Compound	Space group	Case	experiment	Method	Remark	Result
clean Si(001)-(2×1) surface, ε<sub>xx</sub> = ε<sub>yy</sub> = −1.5%	-	reaction BH3(g) → BH2* + H* (dissociative adsorption) at the two atoms of one dimer (bare Si and bare Si), 2.29 nm² surface cell	-	HSE06-D3(BJ)//r2SCAN+rVV10	r2SCAN+rVV10 missed its lab check on barriers	activation barrier (from the adsorbed state) 0.08 eV; transition-state energy (relative to the separated reactants) -2.03 eV; reverse barrier 0.02 eV
clean Ru(0001) surface	-	reaction Ru(tmm)(CO)3 → C7H5O3Ru* + H* (by C-H scission; Ru(tmm)(CO)3 = tricarbonyl(trimethylenemethane)ruthenium) at a full inhibitor layer of ethanethiol (bound by EtSH → C2H5S* + ½ H2; 6.3 per nm²), less one molecule per cell,, 1.57 nm² supercell	-	rev-vdW-DF2//r2SCAN+rVV10	not checked against measurements; an unconfirmed saddle; the inhibitors move aside, over an unknown barrier	transition-state energy (relative to the separated reactants) 1.84 eV; activation barrier (from the adsorbed state) 2.22 eV; shift of the transition-state energy by the inhibitor (inhibited less uninhibited surface, each at its best site) 4.88 eV
clean monoclinic HfO<sub>2</sub>(-111) surface	-	reaction Hf* + 2 GaCl3(g) → [2 Ga in Hf's place, with 2 Cl adsorbed]* + HfCl4(g) at a top Hf atom (originally bonded to 6 O), 1.31 nm² surface cell	-	r2SCAN+rVV10	not checked against measurements	reaction energy of the conversion -0.94 eV
gas-phase reaction SbH2(iBu) → SbH3 + Me2C=CH2	-	-	-	r2SCAN-D4//PBE0-D3(BJ)	not checked against measurements	reaction enthalpy at 298 K 79.5 kJ/mol
the reaction Ni(CH3CH(CH3)NC(CH2)NCH(CH3)CH3)* → Ni* + CH3CH(CH3)NC(CH2)NCH(CH3)CH3* on Ni/Si-terminated NiSi(111)	-	-	-	harmonic transition-state theory on rev-vdW-DF2	this method missed its lab check on barriers	log10 of the forward rate constant in s⁻¹ (200 °C) 5.6; log10 of the forward rate constant in s⁻¹ (300 °C) 6.8; log10 of the forward rate constant in s⁻¹ (400 °C) 7.7; log10 of the backward rate constant in s⁻¹ (300 °C, per site at unit coverages) 6.7
gas-phase reaction HfCl3(NHEt) → HfHCl3 + HN=CHMe	-	-	-	ωB97M(2)//PBE0-D3(BJ)	not checked against measurements	reaction enthalpy at 298 K 223.6 kJ/mol
amorphous SiO<sub>2</sub> film surface with an areal OH density of 4.1/nm²	-	diethyl disulfide adsorbed, supercell area 1.45 nm², p<sub>gas</sub> = 10 Pa	-	transition-state theory on ωB97M-V//r2SCAN+rVV10	not checked against measurements; one patch of a glass that a learned potential made; the slab has a lower form	log10 of the equilibrium fractional coverage by the intact molecule, ignoring reactions (250 °C) -3.6
IrAl	Pm-3m	free-standing 0.49 nm diameter [110] nanowire, 6 atoms per repeat, as Al3Ir3	-	PBEsol on rescaled r2SCAN geometries	functionals differ widely on its moments; its moments gain little, and may vanish with more k-points	largest atomic magnetic moment 0.00 μB
AlSb	F-43m	interstitial H, charge -1, no free-carrier scattering, 1e20 defects/cm³, 300 K, relaxation-time approximation	-	HSE06 (partly with r2SCAN force constants) + T-matrix and Boltzmann transport	the same calculation in r2SCAN missed its lab check on dopants that give free carriers; the defect's scattering is probably a little low; rough, as an atom is too loosely held to be harmonic	phonon frequency (below which 50% of the heat is carried) 1.1 THz; phonon mean free path (below which 50% of the heat is carried) 630 nm
TiAl	P4/mmm, No. 123	carbon trapped by the aluminum vacancy	-	RPBE on rescaled r2SCAN geometries	not checked against measurements; run without spin, though r2SCAN would give the crystal moments	log10 of the vacancies per host atom needed to trap half of the C (100 °C) -3.4; log10 of the vacancies per host atom needed to trap half of the C (400 °C) -2.2; log10 of the vacancies per host atom needed to trap half of the C (800 °C) -1.6
gaseous SnMe2(SiH3)	-	name: dimethyl(silyl)tin	-	ωB97M-V without VV10//ωB97X-D3(BJ)	not checked against measurements	mean static electronic polarizability 15.9 Å³
the reaction CuCl* → Cu* + Cl* on Al-terminated θ-CuAl2(001) precovered with 4.1 CH3 per nm²	-	1.46 nm² cell	-	r2SCAN+rVV10//rev-vdW-DF2	the same calculation in rev-vdW-DF2 missed its lab check on clean surfaces' barriers; the surface itself rearranges; no saddle, as the path falls straight to the products	energy of the proposed path's top relative to the gas-phase reactant -3.69 eV
gas-phase reaction Bi(NMe2)3 + H2O → Bi(NMe2)2(OH) + HNMe2	-	-	-	PBE0-D3(BJ)	not checked against measurements	reaction enthalpy at 298 K -24.5 kJ/mol; reaction entropy at 298 K and 1 bar 33 J/(mol K)
slab model of the orthorhombic Pca21 ZrO<sub>2</sub> (100) surface (free-standing, 6 cation layers)	-	P ∥ c, 3 H<sub>2</sub>O(ads) per face, 26 Å² cell	-	LDA on r2SCAN+rVV10 geometries	not checked against measurements	energy relative to the bulk monoclinic (P21/c) phase and free H2O at 0 K -237.7 meV per cation; energy of the crystal that it was cut from relative to the bulk monoclinic (P21/c) phase 40.1 meV per cation
amorphous indium gallium zinc oxide with an atomic ratio of In:Ga:Zn = 2:1:1	-	Ga atom (bonded to 4 O; 2.37 Å from the defect) at interstitial H (charge -1; as a hydroxyl; nearest metals Ga at 2.4 Å, Zn at 2.5 Å, In at 2.6 Å, Zn at 2.7 Å and Ga at 3.1 Å)	-	HSE06 on r2SCAN geometries	such values missed their lab check; a learned potential made the glass; metals trap two of the electrons, and in HSE06 such forms are almost never as stable as charge +1; includes a lasting rearrangement of the glass	quadrupole coupling C_Q of ⁷¹Ga -15.9 MHz
clean W(110) surface	-	full inhibitor layer of acetone (bound by acetone → C3H5O* + ½ H2), 1.48 nm² slab cell, inhibitor loading 4.7 molecules/nm²	-	r2SCAN+rVV10	this method missed its lab check on layers' densities and losses	mean reaction energy per molecule -1.70 eV; reaction energy of putting back the most weakly held molecule -0.75 eV
reaction of [Pb(H<sub>2</sub>O)<sub>6</sub>]²⁺ with C<sub>2</sub>H<sub>3</sub>N<sub>3</sub> in water to give [Pb(C<sub>2</sub>H<sub>3</sub>N<sub>3</sub>)(H<sub>2</sub>O)<sub>5</sub>]²⁺ and H<sub>2</sub>O	-	ligand, in any protonation state: 1,2,4-triazole	-	ωB97M-V/SMD//B3LYP-D4 with 12 explicit outer waters	this method missed its lab check; the method's mean absolute error on like measurements is 1.8 log units	log10 of the binding constant at 25 °C 2.9; standard Gibbs energy of reaction at 25 °C -16.7 kJ/mol
gas-phase reaction Ru(C2H5)Cp(CO) + B(OH)(OSiH3)2 → RuH(OB(OSiH3)2)(C2H5)Cp(CO)	-	second reactant: a molecular model of boron's hydroxyl; surface modeled: silica	-	transition-state theory with Eckart tunneling on ωB97M-V//ωB97X-D3(BJ)	not checked against measurements	log10 of the reaction probability per collision (100 °C, high-pressure limit) -18.1; log10 of the reaction probability per collision (200 °C, high-pressure limit) -15.7; log10 of the reaction probability per collision (300 °C, high-pressure limit) -14.2; log10 of the reaction probability per collision (400 °C, high-pressure limit) -13.1
outward migration of atomic hydrogen at the aluminum-terminated (110) surface of Al<sub>3</sub>Ta	-	1.4 H atoms/nm², from the most stable subsurface site within 2.15 Å of the surface to the most stable surface site	-	RPBE on rescaled rev-vdW-DF2 geometries	not checked against measurements	overall barrier (without zero-point energy) 0.28 eV
amorphous indium gallium zinc oxide with an atomic ratio of In:Ga:Zn = 4:2:3	-	Zn atom (bonded to 4 O; 3.33 Å from the defect) at an O vacancy (charge 0; the missing O was bonded to 3 In; nearest metals In at 1.5 Å, In at 2.1 Å, In at 2.5 Å, Zn at 2.8 Å and Zn at 3.3 Å)	-	HSE06 on r2SCAN geometries	such values missed their lab check; a learned potential made the glass	quadrupole coupling C_Q of ⁶⁷Zn 27.2 MHz
TaSi2	P6422	(11-20) surface, outer planes as cut: Si2/Ta2Si2/TaSi2/Si2 at depths of 0.0/0.1/1.3/2.4 Å	TaSi2 (P6222): work function 4.71 eV (298 K)	rev-vdW-DF2	not checked against measurements	work function 4.41 eV
sapphire (Al<sub>2</sub>O<sub>3</sub>)	-	Zr atom occupying an Al lattice site (Zr<sub>Al</sub>), ground-state structure at each charge state q	-	DD-r2SCAN	not checked against measurements	relaxation volume (charge 0) 12.0 Å³
polar orthorhombic (Pca21) Hf0.5Zr0.5O2 with Er on 18.8% of the cation sites and compensating vacancies on 4.69% of the O sites	-	stress-free, one quasi-random Hf13Zr13Er6O61 cell	-	r2SCAN meta-GGA	not checked against measurements; the polar phase is strongly distorted; a more distorted form of the stress-free polar phase is lower	lattice constant a 5.253 Å; lattice constant b 5.128 Å; lattice constant c 5.136 Å
[TiF<sub>5</sub>(H<sub>2</sub>O)]- in aqueous media	-	geometry: octahedral, multiplicity: 1	-	B3LYP-D4/C-PCM with no outer waters	-	shortest bond length from Ti to F 1.814 Å; longest bond length from Ti to F 1.860 Å; bond length from Ti to water 2.244 Å
Cu	Fm-3m, No. 225	under (110)[001] shear, all other stress components relaxed	-	r2SCAN meta-GGA	not checked against measurements; approximate; only a few wavevectors were tested	true stress at the first instability (an elastic one) 13.7 GPa; engineering shear strain at the first instability 17.5 %
CH<sub>2</sub>OH* ⟶ HCHO* + H* at the Ni-terminated (100) facet of δ-phase Ni<sub>2</sub>Si (lattice constants b < a < c)	-	-	-	rev-vdW-DF2	this method missed its lab check	activation barrier from the adsorbed reactant 0.74 eV
B2 RuAl	-	Cu atom occupying an Al lattice site (Cu<sub>Al</sub>)	-	r2SCAN meta-GGA	not checked against measurements	isotropic principal value of the elastic dipole (positive if it expands the crystal) -1.9 eV
Al(C2H5)2(MeCp) adsorbed on Al/Sc-terminated Al3Sc(111)	-	-	-	detailed balance with unit sticking on rev-vdW-DF2	this method missed its lab check on binding energies	log10 of the desorption rate constant in s⁻¹ (200 °C) 1.3; log10 of the desorption rate constant in s⁻¹ (300 °C) 4.4; log10 of the desorption rate constant in s⁻¹ (400 °C) 6.5
O vacancy with 2 added H near the a-SiO<sub>2</sub>/a-InGaZnO<sub>4</sub> interface (model 2)	-	1.3 Å from interface 2 on the amorphous InGaZnO<sub>4</sub> side	-	HSE06 hybrid DFT	one site in one model; one charge is only metastable; the glass itself may hold the carrier; this method missed its lab check	transition level above valence band of amorphous InGaZnO4 (+2/0) 3.44 eV
Al(CH<sub>3</sub>)Cl<sub>2</sub>/Mo(321)	-	-	-	detailed balance with unit sticking on optB88-vdW//rev-vdW-DF2	the same calculation in rev-vdW-DF2 missed its lab check on binding energies; some starts fell apart, so it may be short-lived	log10 of the desorption rate constant in s⁻¹ (200 °C) -13.9; log10 of the desorption rate constant in s⁻¹ (300 °C) -8.4; log10 of the desorption rate constant in s⁻¹ (400 °C) -4.6
bare Ru(0001) vs. monoclinic ZrO<sub>2</sub>(-111) hydroxylated to 4.5 nm⁻² bridging OH	-	initial uptake of tricarbonyl(trimethylenemethane)ruthenium after the inhibitor bis(dimethylamino)dimethylsilane (100 Pa; a layer with a one-molecule gap in each cell wherever it stays), at 10 Pa precursor	-	transition-state theory on rev-vdW-DF2//r2SCAN+rVV10 (no better than guessing on published processes)	this method missed its lab check on sticking probabilities; first steps on ideal surfaces, not a film's selectivity; the limits are for a further step that takes 1 s or no time; this approach missed its lab check on selectivity; uptake on Ru(0001) may be too high; uptake on ZrO2 is rough	lower limit of log10 of the uptake rate on Ru(0001) over that on ZrO2 (150 °C) 11.0; upper limit of log10 of the uptake rate on Ru(0001) over that on ZrO2 (150 °C) 14.4
Mo-site-doped 2H-MoS<sub>2</sub> (P63/mmc) with an atomic ratio Ta/(Mo + Ta) of 4.17% (7.7×10²⁰ cm⁻³)	-	periodically doped bulk layered solid, neutral dopants, cell held at the pristine r2SCAN+rVV10 size and shape, no spin-orbit interaction	-	LAK on r2SCAN+rVV10 geometries	not checked against measurements	shift of the valence band edge on doping (aligned at the host's cores) 0.078 eV; spectral weight kept by the valence band edge 96 %; share of the valence band edge on Ta 2.2 %; shift of the conduction band edge on doping (aligned at the host's cores) 0.034 eV; spectral weight kept by the conduction band edge 96 %; share of the conduction band edge on Ta 0.3 %